Calculated properties

Cs₂CuAgO₂ (Fmmm)
functional: HSE
calculated band gap Eg: 2.58 eV

Ga3AlP4 (C2221), Zn substituting for Ga (site 1 of 2), 1 in 12
functional: r2SCAN+rVV10
remark: doubtful: it includes the strain energy of another functional's geometry
ΔE_sub: 1.07 eV

vanadium(IV) selenide, neutral Se vacancy in a sheet, 36-atom cell
functional: optPBE-vdW
remark: doubtful: the moment doesn't fit the electron count, so bands are partly filled on this k-mesh
calculated occupied-unoccupied gap: 0.000 eV

SrH₄O₂Cl₂ (C2/c), S-for-Cl substitution, 1 in 8
functional: HSE06+D3(BJ)
calculated largest eigenvalue gap in the neighborhood of the Fermi level: 3.522 eV
calculated occupied-unoccupied gap: 2.158 eV
total magnetic moment per cell: 1 Bohr magnetons
max. atomic spin moment ms: 0.504 Bohr magnetons

TiAu₉ (C2/m), (010) slab, 6.0 Å film
functional: HSEsol
remark: doubtful: it includes the strain energy of another functional's geometry
surface energy: 1.43 J/m^2

HfNb₂P (Cmcm), Mo-for-Hf substitution, 1 in 6
functional: r²SCAN
ΔE_sub: 1.54 eV

ScHfPt₄Si₂ (Amm2)
functional: r²SCAN
DOS within ~0.4 eV of EF: 0.306 states/eV per atom

Ti7AgC8 (P4/mmm), far pair
functional: r²SCAN
DOS within ~0.4 eV of EF: 0.215 states/eV per atom
pair association energy (negative favors association): -0.281 eV

CoPd₈ (I4/mmm), neutral Pd vacancy (next to 1 Co and 11 Pd), 27-atom cell, Pd-rich
functional: PET-OMat-S (machine-learned potential)
formation energy E_f: 1.38 eV

ScPd₄Ga₂Al (R3̄m), (101̄0) slab, 5.1 Å film
functional: GGA-PBEsol
calculated band gap Eg: 0.00 eV

BiTe₂ (C2/m), isolated sheet, 2 layers
functional: HSE06+D3(BJ)
calculated band gap Eg: 1.09 eV

NbMo₃S₃Se₅ (Cm), Bi-for-S substitution (next to 2 Mo and 1 Nb), 1 in 6
functional: optB88-vdW
remark: doubtful: the average over energy may be far from the value at the Fermi level itself, and can even change the other way
DOS within ~0.4 eV of EF: 0.286 states/eV per atom

MgLaAg₂ (P6₃/mmc), Au-for-Ag substitution, 1 in 16
functional: mBEEF
remark: doubtful: it includes the strain energy of another functional's geometry
ΔE_sub: -1.12 eV

TaW₂S₄Se₂ (Cm), isolated sheet, 1 layer
functional: HSE06+D3(BJ)
calculated band gap Eg: 0.00 eV

Sc₃In₂Se₆ (C2/m)
functional: SevenNet-0 (machine-learned potential)
formation energy from the elements: -1.29 eV per atom

TaNb₂ (Cmmm)
functional: r2SCAN+SOC
average volume per atom: 18.0 Å³ per atom

InAuCuBi (P3m1), (112̄0) slab, 6.5 Å film
functional: r2SCAN+SOC
vacuum work function: 4.42 eV

Ca4PdAu2Ag (R-3m), neutral Ag vacancy, 32-atom cell
functional: r²SCAN
average displacement of first-nearest-neighbor atoms away from the defect site: 0.002 Å
maximum atomic displacement in the host lattice: 0.025 Å

Ga2SnI6 (R3), sheet, 1 layer
functional: GLLB-SC
directional harmonic mean hole mass ⟨1/mh*⟩⁻¹: 2.259 m₀

KYIn₂I₆ (R3), neutral I vacancy (4-fold site), 30-atom cell, from the pure elements
functional: GGA-PBEsol
formation energy E_f: 3.03 eV

MgCd₂ZnO₄ (Cm), La-for-Mg substitution (site 1 of 2), 1 in 4
functional: r²SCAN
ΔE_sub: -1.57 eV

TiNi4Au (F-43m), neutral Ni-on-Ti antisite, 24-atom cell, from the pure elements
functional: GGA-PBEsol
formation energy E_f: 3.43 eV

ZrTiCo2Ge2 (Cm)
functional: optB88-vdW
DOS within ~0.4 eV of EF: 0.806 states/eV per atom

LiRaFeF₆ (P312)
functional: HSE
calculated largest eigenvalue gap in the neighborhood of the Fermi level: 5.328 eV
calculated occupied-unoccupied gap: 5.328 eV
max. atomic spin moment ms: 4.262 Bohr magnetons

MnSnSe₄ (P2/m), isolated sheet, 2 layers
functional: rVV10
DOS within ~0.2 eV of EF: 0.294 states/eV per atom
spin polarization near EF: 6.16 %
max. atomic spin moment ms: 2.936 Bohr magnetons

GdTaO4 (P2/c), La substituting for Ta, 1 in 4
functional: r²SCAN
remark: doubtful: it includes the strain energy of another functional's geometry
ΔE_sub: 4.80 eV

chromium(III) oxide chloride, N-for-O substitution in a sheet, 12.5% N
functional: r²SCAN
remark: doubtful
E_vac − E_CBM: 6.30 eV

Cs₂AgPbBr₃Cl₃ (Fmm2)
functional: rev-vdW-DF2
remark: doubtful: it includes the strain energy of another functional's geometry
formation energy from the elements: -1.40 eV per atom

Y3Ir (Pnma)
functional: LDA
DOS within ~0.4 eV of EF: 1.049 states/eV per atom

ScInAlN₃ (C2/c), neutral Al antisite on the In site, 36-atom cell
functional: r²SCAN
average displacement of first-nearest-neighbor atoms away from the defect site: -0.141 Å
maximum atomic displacement in the host lattice: 0.193 Å

TiV₃Pd₈ (C2/m)
functional: HISS
DOS within ~0.4 eV of EF: 0.556 states/eV per atom

Ni2PtAgCu4 (Pmm2)
functional: HSE03
DOS within ~0.4 eV of EF: 0.468 states/eV per atom
ΔE_mix vs. Pmm2 Ni₃AgCu₄ and Pmm2 Pt₃AgCu₄: 59.11 meV/atom